Computed values

compound & case & theory & remark & median ΔE$_{site}$ of the other sites above the global-minimum site [eV] \\
\hline
an extra N atom in amorphous Ta4N & mean over cells & r2SCAN on a learned potential's geometries & a learned potential made the glass; too high, as those sites weren't relaxed in DFT & 1.61 \\